Simulation summary

formula; space group; functional; remark; result
TeSe3O; P1; r²SCAN and r²SCAN+rVV10; signs depend on the cell's orientation; "Pockels coefficient (r52) -2.23 pm/V; Pockels coefficient (r23) -2.19 pm/V; Pockels coefficient (r51) 1.72 pm/V; Pockels coefficient (r13) -1.42 pm/V; Pockels coefficient (r21) 1.33 pm/V; Pockels coefficient (r33) 1.11 pm/V"
tetragonal ordered CdTe0.5Se0.5; #115; r²SCAN and r²SCAN+rVV10; signs depend on the cell's orientation; "Pockels coefficient (r51) -4.61 pm/V; Pockels coefficient (r13) -4.48 pm/V"
LaGaSe2; Cm; r²SCAN and r²SCAN+rVV10; signs depend on the cell's orientation; "Pockels coefficient (r62) -0.43 pm/V; Pockels coefficient (r42) -0.40 pm/V; Pockels coefficient (r53) -0.21 pm/V; Pockels coefficient (r51) -0.08 pm/V"
rhombohedral Ca3Lu4O9; #146; DFT-r2SCAN; signs depend on the cell's orientation; "Pockels coefficient (r11) 1.86 pm/V; Pockels coefficient (r33) -1.17 pm/V; Pockels coefficient (r51) -0.48 pm/V; Pockels coefficient (r22) 0.15 pm/V; Pockels coefficient (r13) -0.12 pm/V; Pockels coefficient (r41) 0.04 pm/V"
monoclinic ordered PbZr0.8Ti0.2O3; #8; DFT-r2SCAN; signs depend on the cell's orientation; "Pockels coefficient (r11) 9.91 pm/V; Pockels coefficient (r53) 7.04 pm/V; Pockels coefficient (r33) -6.88 pm/V; Pockels coefficient (r42) -5.28 pm/V; Pockels coefficient (r23) -4.99 pm/V; Pockels coefficient (r31) 3.55 pm/V"
triclinic Ga2S2Te2Zn; #1; r²SCAN and r²SCAN+rVV10; signs depend on the cell's orientation; "Pockels coefficient (r23) -1.19 pm/V; Pockels coefficient (r42) -1.18 pm/V; Pockels coefficient (r33) -1.12 pm/V; Pockels coefficient (r11) 0.86 pm/V; Pockels coefficient (r53) 0.67 pm/V; Pockels coefficient (r21) -0.39 pm/V"
rhombohedral CaIn2O6Zr; #146; DFT-r2SCAN; signs depend on the cell's orientation; "Pockels coefficient (r33) -2.09 pm/V; Pockels coefficient (r11) -1.78 pm/V; Pockels coefficient (r13) -0.58 pm/V; Pockels coefficient (r51) -0.41 pm/V; Pockels coefficient (r41) 0.41 pm/V; Pockels coefficient (r22) 0.33 pm/V"
tetragonal ordered ZnTe0.25Se0.5S0.25; #121; DFT-r2SCAN; signs depend on the cell's orientation; "Pockels coefficient (r63) -2.50 pm/V; Pockels coefficient (r41) -2.49 pm/V"
orthorhombic AlO4RbSi; #33; DFT-r2SCAN; signs depend on the cell's orientation; "Pockels coefficient (r23) -1.18 pm/V; Pockels coefficient (r42) -0.90 pm/V; Pockels coefficient (r13) 0.72 pm/V; Pockels coefficient (r33) -0.37 pm/V; Pockels coefficient (r51) 0.36 pm/V"
tetragonal GeIn2MgN4; #121; DFT-r2SCAN; signs depend on the cell's orientation; "Pockels coefficient (r63) -1.20 pm/V; Pockels coefficient (r41) -0.78 pm/V"
rhombohedral ordered Mg0.5Zn0.5Se; #160; r²SCAN and r²SCAN+rVV10; signs depend on the cell's orientation; "Pockels coefficient (r22) 1.48 pm/V; Pockels coefficient (r33) -1.21 pm/V; Pockels coefficient (r13) 0.90 pm/V; Pockels coefficient (r51) 0.69 pm/V"
Tl2HgSnSe4; I-42m; r²SCAN and r²SCAN+rVV10; signs depend on the cell's orientation; "Pockels coefficient (r63) -1.09 pm/V; Pockels coefficient (r41) -0.63 pm/V"